Computed values

WCl₆* → WCl₅* + Cl* on W-precovered, Si-terminated tetragonal WSi₂(112) (18.5 W/nm²), simulation cell of 1.24 nm² in the surface plane | r2SCAN+rVV10//rev-vdW-DF2 (remark: this method puts whole depositions too far uphill; an adsorbed state may be short-lived; it may split as it lands; the layer is metastable) | ΔE_rxn (species adsorbed separately) -4.95 eV
splitting of surface-bound NiCl₂ into surface-bound NiCl and Cl on the Ni/Si-terminated (111) face of NiSi already carrying 2.6 adsorbed hydrogen atoms per square nanometer, simulation cell of 1.16 nm² in the surface plane | r2SCAN+rVV10//rev-vdW-DF2 (remark: this method puts whole depositions too far uphill; the layer rearranges into a higher form than its reference, and a lower one may exist; it may split as it lands) | ΔE_rxn (species adsorbed separately) -0.20 eV
bare IrO2(110), etch step SF6(g) → 3 F (each on 1 Ir) + SF3 (on 1 O) (SF6 breaking its S-F bond), 1.20 nm² cell | rev-vdW-DF2//r2SCAN+rVV10 (remark: not checked against measurements; a structure isn't fully relaxed; its electronic state is in doubt) | energy of reaction, separated reactants to product -4.14 eV
the reaction Hf(cyclo[C(CH2)CHCHCHCH])(MeCp)* → Hf(MeCp)* + cyclo[C(CH2)CHCHCHCH]* on Hf/N-terminated HfN(100) | optB88-vdW//rev-vdW-DF2 (remark: this method puts whole depositions too far uphill; an adsorbate's ring lies on the surface, and has nearly left its metal) | ΔE_rxn (species adsorbed separately) 0.68 eV
the reaction Al(dmap)I* → AlI* + dmap* on Al/Cu-terminated η2-CuAl(001) (axes b < c < a), dmap: 1-dimethylamino-2-propoxide | r2SCAN+rVV10//rev-vdW-DF2 (remark: this method puts whole depositions too far uphill) | ΔE_rxn (species adsorbed separately) 0.68 eV
hydroxylated ZnO (wurtzite) (0001), 5.6 bridging OH/nm^2, reaction OH* + H2O2 → OOH* + H2O (surface group's replacement), 1.08 nm² slab cell | r2SCAN+rVV10 (remark: not checked against measurements; the polar slab has an unscreened field; the product isn't quite the equation's) | energy of reaction between isolated reactants and isolated products -0.68 eV | ΔE_rxn from the separated reactants to the adsorbed products, prior to desorption -1.67 eV | E_des of the gaseous product 0.99 eV
otherwise clean (10-10)-oriented GaN surface, reaction CH3* + H* → CH4(g) (recombinative desorption) at two bonded surface atoms (B-CH3 and N-H), 1.32 nm² slab cell | rev-vdW-DF2//r2SCAN+rVV10 (remark: not checked against measurements) | reaction energy to the separated products 0.43 eV | reaction energy, final state = products on the surface before desorption 0.24 eV | E_des of the gaseous product 0.20 eV
Hf₂Si₂O₅N₂ in the amorphous state, reaction Si-O + NH3 → Si-NH2 + H-O of one molecule with one Si-O bond, at a representative 1.59 Å Si–O bond, attacked Si coordinated by 4 O, leaving O by 1 Si and 1 Hf, Si–O–Hf angle 129° | r2SCAN on r2SCAN+rVV10 geometries (remark: the same calculation in r2SCAN+rVV10 missed its lab check on reaction energies; a learned potential made the glass; other bonds change too; the search is unsure in glasses with a metal) | reaction energy ΔE referenced to the isolated molecule and the bare glass, negative if favorable 0.98 eV